At the r²SCAN-D4//ωB97X-D3(BJ) level, the gas-phase dissociative ionization e⁻ + RuCp → Ru⁺ + Cp + 2 e⁻ (remark: not checked against measurements; an atom's spin-orbit lowering may be too small) shows a minimum energy thermochemically required for the reaction at 0 K of 10.63 eV.
At the ωB97M-V//ωB97X-D3(BJ) level, dissociative electron attachment to gas-phase NHCl yielding NCl⁻ + H (remark: not checked against measurements) shows a minimum energy thermochemically required for the reaction at 0 K of 2.63 eV.
At the B2GP-PLYP-D3(BJ)//ωB97X-D3(BJ) level, the gas-phase dissociative electron attachment e⁻ + SiMe3(NC4H8) → SiMe2(NC4H8) + CH3⁻ (ligand: pyrrolidino) (remark: not checked against measurements) shows a minimum energy thermochemically required for the reaction at 0 K of 3.82 eV.
According to B2GP-PLYP-D3(BJ)//ωB97X-D3(BJ), the gas-phase electron-impact dissociative ionization Ru(NH3) + e⁻ → Ru⁺ + NH3 + 2e⁻ (remark: not checked against measurements; a ground state's spin is unsure; an atom's spin-orbit lowering may be too small) has a minimum energy thermochemically required for the reaction at 0 K of 7.55 eV.
At the ωB97M-V//ωB97X-D3(BJ) level, the gas-phase dissociative electron attachment e⁻ + TeHF → TeH + F⁻ (remark: not checked against measurements) shows a minimum energy thermochemically required for the reaction at 0 K of 0.02 eV.
At the ωB97M-V//ωB97X-D3(BJ) level, the gas-phase ion-pair formation e⁻ + Ni(PMe3) → Ni⁻ + PMe3⁺ + e⁻ (remark: not checked against measurements; unsure, as CCSD(T) disagrees; the double hybrid and the other functionals disagree; a ground state's spin is unsure) shows a minimum energy thermochemically required for the reaction at 0 K of 7.82 eV.
According to r²SCAN-D4//ωB97X-D3(BJ), the gas-phase dissociative electron attachment e⁻ + IrCp(NCMe) → Ir(NCMe) + Cp⁻ (NCMe: acetonitrile) (remark: not checked against measurements) has a minimum energy thermochemically required for the reaction at 0 K of 1.82 eV.
According to B2GP-PLYP-D3(BJ)//ωB97X-D3(BJ), the ionizing electron–Ga(SiH3) collision yielding SiH3⁺ + Ga + 2e in the gas phase (remark: not checked against measurements) has a minimum energy thermochemically required for the reaction at 0 K of 10.28 eV.
According to PBE0-D3(BJ)//ωB97X-D3(BJ), dissociative ionization of gaseous CCl2Br into CClBr + Cl⁺ + 2 e⁻ by electron impact (remark: not checked against measurements) has a minimum energy thermochemically required for the reaction at 0 K of 16.11 eV.
At the r²SCAN-D4//ωB97X-D3(BJ) level, the AlH⁺ + SiH3O⁻ channel in the electron-impact ion-pair dissociation of gas-phase AlH(OSiH3) (remark: not checked against measurements) shows a minimum energy thermochemically required for the reaction at 0 K of 9.38 eV.
According to B2GP-PLYP-D3(BJ)//ωB97X-D3(BJ), the gas-phase dissociative ionization e⁻ + IMe → C5H7N2 (SMILES [CH2]n1[c-][n+](C)cc1) + H⁺ + 2 e⁻ (parent molecule: 1,3-dimethylimidazol-2-ylidene) (remark: this method's mean absolute error is over its lab check's limit) has a minimum energy thermochemically required for the reaction at 0 K of 17.55 eV.
At the ωB97M-V//ωB97X-D3(BJ) level, the gas-phase ion-pair formation e⁻ + GeCl2(NEtMe) → GeCl(NEtMe)⁺ + Cl⁻ + e⁻ (remark: not checked against measurements) shows a minimum energy thermochemically required for the reaction at 0 K of 6.61 eV.